DFT results

crystal; space group; system; method; density of states N(E) averaged over approximately E_F ± 0.4 eV [states/eV per atom]
CaIrO3; P6322; Rh substituting for Ir, 1 in 6; optB88-vdW; 0.431
ReMo3S6Te2; Pmm2; -; r2SCAN+D3(BJ); 0.245